| Compound | Space group | Case | Functional | Peak τ-scaled power factor σS²/τ at 300 K [×10¹⁰ W/(m K² s)] | Peak τ-scaled power factor σS²/τ at 600 K [×10¹⁰ W/(m K² s)] | Peak τ-scaled power factor σS²/τ at 900 K [×10¹⁰ W/(m K² s)] |
|---|---|---|---|---|---|---|
| wurtz-kesterite Li₂ZnSnS₄ | - | electron transport | HSE06 + spin-orbit coupling | 7.4 | 18 | 26 |
| tetragonal Ag₂SnF₆ | P4₂/mnm, No. 136 | electron transport | HSE06 + spin-orbit coupling | 3.0 | 8.6 | 16 |